First-principles data

| crystal | space group | case | theory | remark | result |
|---|---|---|---|---|---|
| Ta<sub>3</sub>MoSi<sub>2</sub>C<sub>6</sub> | P3m1 | - | r2SCAN meta-GGA | - | lattice parameter a 3.229 Å; unit-cell edge length c 16.75 Å |
| Ti4TaRu3Cu2 | R3m | - | r²SCAN+rVV10 | - | cell volume per atom 14.5 Å^3/atom |
| Y<sub>5</sub>AgIn<sub>4</sub> | P4/mmm | substitutional Cd impurity at the In site (14-fold site), 1/16 substitution | r²SCAN+D3(BJ)-ATM | - | substitution energy E<sub>sub</sub> 0.46 eV |
| SnGePbSi5 | Cm | - | PET-OMAD-S (machine-learned potential) | - | Debye temperature from elastic wave velocities 298.1 K |
| SnSi<sub>6</sub>Ge<sub>7</sub> | Cm | neutral Ge vacancy (site 4 of 7), 42-atom host supercell | GFN1-xTB (tight binding) | - | calculated energy gap between occupied and unoccupied states 0.000 eV |
| HfZrIrNi | F-43m | - | HSE06 hybrid DFT | - | cell volume per atom 16.9 Å^3/atom |
| Cd<sub>4</sub>SSe<sub>3</sub> | Amm2 | neutral native Se interstitial, vs. pure elements, 32 atoms/cell | DFT (PBEsol) | - | E<sub>f</sub> 1.44 eV |
| HfFeRhAl | F-43m | (110) surface, 4.3 Å film | HSE06 hybrid DFT | - | calculated bandgap energy 0.00 eV |
| IrPt<sub>2</sub>Zn | Cmmm | neutral Pt vacancy, 32-atom host supercell | r2SCAN meta-GGA | - | mean density of states in a window of roughly ±0.4 eV centred on E<sub>F</sub> 0.707 states/eV per atom |
| Sr<sub>2</sub>CrTaO<sub>6</sub> | I4/m | neutral Sr vacancy, 30-atom host supercell | HSE06 hybrid DFT | not the ground state; doubtful: the run may have ended in a false, metastable or unconverged electronic or spin state | calculated widest DOS gap near the Fermi level E<sub>F</sub> 1.359 eV; calculated energy gap between occupied and unoccupied states 0.000 eV; largest atomic spin magnetic moment 2.484 μ_B |
| KPtF<sub>6</sub> (potassium hexafluoroplatinate(V)) | R-3m | - | DFT (PBEsol) | - | B<sub>0</sub> 18 GPa |
| AgAuCuSn | P3m1 | - | DFT (PBEsol) | without LO-TO splitting | highest-frequency Γ mode without LO–TO splitting 241 cm-1 |
| Al<sub>8</sub>P<sub>7</sub>As | Pm | neutral interstitial H atom, vs. pure elements, 32 atoms/cell | vdW-DF2 | doubtful: it includes the strain energy of another functional's geometry | E<sub>f</sub> 2.42 eV |
| chalcopyrite silver aluminum ditelluride | - | substitutional W impurity at the Ag site, 1/8 substitution | BLYP | doubtful: a missing or small moment may come from starting with too little spin, or none | M<sub>tot</sub> per cell 1 μ_B; largest atomic spin magnetic moment 0.584 μ_B |
| TaRhCoZn | F-43m | neutral Ta on the Co site, 32-atom host supercell | DFT (PBEsol) | - | mean density of states in a window of roughly ±0.4 eV centred on E<sub>F</sub> 0.692 states/eV per atom; M<sub>tot</sub> per cell 0.000 μ_B; largest atomic spin magnetic moment 0.000 μ_B |
| NbN (niobium(III) nitride) | I4<sub>1</sub>md | (1 1 0) surface plane, film 6.1 angstroms in thickness | r2SCAN meta-GGA | - | E<sub>vac</sub> − E<sub>VBM</sub> 2.93 eV |
| Ba<sub>3</sub>Ag<sub>4</sub>Sn<sub>2</sub> | C2/m | - | DFT-LDA | - | mean density of states in a window of roughly ±0.2 eV centred on E<sub>F</sub> 0.658 states/eV per atom |
| AuCu | P-3m1 | substitutional Co impurity at the Cu site, 1/18 substitution | r2SCAN meta-GGA | doubtful | M<sub>tot</sub> per cell 1.769 μ_B |
| VBiO<sub>3</sub>(1 0 0) surface | Pnma | film 11.2 angstroms in thickness | r²SCAN+rVV10 | - | surface energy γ 1.23 J/m² |
| La<sub>3</sub>ScO<sub>6</sub> | R-3 | neutral O vacancy (next to 1 Sc), 40-atom host supercell | HSE06 hybrid DFT | - | calculated widest DOS gap near the Fermi level E<sub>F</sub> 3.803 eV; calculated energy gap between occupied and unoccupied states 1.577 eV |
| TiNb<sub>2</sub>Al<sub>9</sub> | Fmmm | neutral interstitial O atom, vs. pure elements, 36 atoms/cell | HSE06 hybrid DFT | doubtful: it includes the strain energy of another functional's geometry | E<sub>f</sub> -1.81 eV |
| Ti2MoAl5 | P4/mmm | neutral Mo-on-Ti antisite (site 2 of 2), 32-atom cell, from the pure elements | rev-vdW-DF2 | doubtful: it includes the strain energy of another functional's geometry | E<sub>f</sub> 0.46 eV |
| CsAuTe | - | film, in (001) orientation,, approx. thickness 14 Å, Rb instead of the outermost Cs | HSE06 hybrid DFT | - | calculated bandgap energy 1.84 eV |
| WCo4Al | P-3m1 | (10-10) surface, 4.0 Å film | WC | - | mean density of states in a window of roughly ±0.2 eV centred on E<sub>F</sub> 1.454 states/eV per atom; spin polarisation in the vicinity of the Fermi level -43.08 %; largest atomic spin magnetic moment 1.525 μ_B |